Calculated properties

When the neutral Re_Mo defect (site 1 of 3) in Mo3ReS8 (Pmm2) (supercell of 24 atoms) is calculated with PBE+D3(BJ), the electronic DOS in a window of about ±0.4 eV centered on the Fermi energy is 0.228 states/eV per atom.
We ran DFT-PBEsol on InGaAl2Sb4 (P222) and found that its electronic DOS in a window of about ±0.4 eV centered on the Fermi energy is 0.385 states/eV per atom.
We ran DFT-PBEsol on ThCr2Si2-type LaPd$_2$As$_2$ and found that its electronic DOS in a window of about ±0.4 eV centered on the Fermi energy is 0.359 states/eV per atom.
When the point defect $\mathrm{Te_{P}}$ in CsMn$_2$P$_2$ (I4/mmm) (site fraction 1/10) is calculated with DFT-PBE, the electronic DOS in a window of about ±0.4 eV centered on the Fermi energy is 0.690 states/eV per atom, the electron spin polarization in an energy window around E$_F$ is -55.25 %, the net spin magnetic moment per cell is 18.05 Bohr magnetons and the largest on-site spin moment is 2.007 Bohr magnetons.
When the point defect $\mathrm{V_{Ge}}^{0}$ in hexagonal GST124 (supercell size: 28 atoms) is calculated with DFT-PBE, the electronic DOS in a window of about ±0.4 eV centered on the Fermi energy is 0.451 states/eV per atom.
When TaWN2 (P-6m2) is calculated with TPSS, the electronic DOS in a window of about ±0.4 eV centered on the Fermi energy is 0.408 states/eV per atom.
When the point defect $\mathrm{V_{P}}^{0}$ (site 1 of 2) in SrZrNi$_4$P$_4$ (C2/m) (supercell size: 30 atoms) is calculated with DFT-PBEsol, the electronic DOS in a window of about ±0.4 eV centered on the Fermi energy is 0.448 states/eV per atom.
We ran DFT (LDA) on the point defect $\mathrm{N_{C}}$ (site 2 of 2) in ε-Fe2N-type ditungsten carbide (site fraction 1/9) and found that its electronic DOS in a window of about ±0.4 eV centered on the Fermi energy is 0.575 states/eV per atom.
When a vanadium-for-Mo substitution in C15 ZrMo$_2$ (Fd$\bar{3}$m) (site fraction 1/16) is calculated with DFT-PBE, the electronic DOS in a window of about ±0.4 eV centered on the Fermi energy is 0.642 states/eV per atom.
We ran DFT-r2SCAN on Li$_2$CuSn (F$\bar{4}$3m) and found that its electronic DOS in a window of about ±0.4 eV centered on the Fermi energy is 0.251 states/eV per atom.
We ran DFT-PBEsol on W$_2$MoReS$_8$ (Pm) (remark: doubtful) and found that its electronic DOS in a window of about ±0.4 eV centered on the Fermi energy is 0.326 states/eV per atom.
We ran MS2 on the point defect $\mathrm{Bi_{Hf}}$ in HfZrTiN$_3$ (P3m1) (site fraction 1/4) and found that its electronic DOS in a window of about ±0.4 eV centered on the Fermi energy is 0.327 states/eV per atom.
When C substituting for N in Ga2NAs (P3m1) (11.1% C) is calculated with DFT-PBE, the electronic DOS in a window of about ±0.4 eV centered on the Fermi energy is 0.136 states/eV per atom.
We ran LAK on the point defect $\mathrm{P_{B}}$ in AlB2-type vanadium diboride (site fraction 1/16) and found that its electronic DOS in a window of about ±0.4 eV centered on the Fermi energy is 0.436 states/eV per atom.
We ran DFT-PBEsol on the point defect $\mathrm{Sb_{Si}}$ in Sn$_7$Si (P$\bar{4}$3m) (site fraction 1/4) and found that its electronic DOS in a window of about ±0.4 eV centered on the Fermi energy is 0.136 states/eV per atom.
We ran DFT-r2SCAN on a neutral P-on-In antisite (next to 1 P and 3 Sb) in In2PSb (P3m1) (36-atom cell) and found that its electronic DOS in a window of about ±0.4 eV centered on the Fermi energy is 0.091 states/eV per atom.